Computed values

Crystal & Space group & Theory & Remark & Maximum zone-center phonon frequency (no LO-TO splitting) [1/cm] \\
\hline
L12 Ni3Au & - & PET-OMat-S (machine-learned potential) & without LO-TO splitting & 244 \\
In3GaSb4 & P-43m & DFT-LDA & doubtful; without LO-TO splitting & 195 \\